DFT results

| Compound | Case | Method | Remark | Activation barrier relative to the adsorbed state [eV] | TS energy relative to separated reactants [eV] | Ea,rev (from the adsorbed products) [eV] | Effective barrier including desorption, defined as the largest rise from any state to a later state [eV] |
|---|---|---|---|---|---|---|---|
| amorphous SiO2 with 4.1 F per nm² | ligand transfer F* + Al(CH3)3 → CH3* + AlF(CH3)2, which hands CH3 to a top Si atom (originally bonded to 3 O and 1 F), 1.45 nm² cell | HSE06-D3(BJ)//r²SCAN+rVV10 | r2SCAN+rVV10 missed its lab check on barriers; one patch of a glass that a learned potential made | 0.92 | 0.25 | 1.66 | 0.92 |